Ba1 Hf1 Nb1 O6 Sr1 [F-43m] by PBE -> D(E) averaged from about 0.2 eV below to about 0.2 eV above EF 0.223 states/eV per atom
Pt1 Ru1 [P4/mmm], ε_biax = -0.8% in the (001) plane by PET-OMAD-S (machine-learned potential) -> atomic volume 14 Å3/atom
Bi1 Sb1 Te3 [Cc] by PBE+D3(BJ) -> calculated Eg^dir 0.491 eV
S1 Se1 Te2 Zn4 [P3m1] by Stillinger-Weber (force field) -> atomic volume 25 Å3/atom
Al4PAs2Sb [Pmm2] by rSCAN -> calculated bandgap 1.0 eV
Ge1 Ni2 Si1 Ti2 [P2_1/m] by r²SCAN -> lattice parameter along the a axis 6.184 Å, cell parameter along the b axis 3.679 Å, unit-cell parameter c 7.043 Å, ρ_calc 6.504 g/cm^3, mean NN distance 2.407 Å, interaxial angle β in the conventional cell 90.52 deg
Al2 Ga1 P3 [Cc], under biaxial strain of +3.6% in the (010) plane, other dimensions fixed by GFN1-xTB (tight binding) -> E_strained − E_unstrained 27.01 meV atom⁻¹, mean in-plane stress σ∥ (positive = tensile) 5.095 GPa
Al2 La1 O6 Sc1 [Imm2], ε_biax = +3% in the (010) plane by PET-OMat-S+D3(BJ) (machine-learned potential) -> atomic volume 11 Å3/atom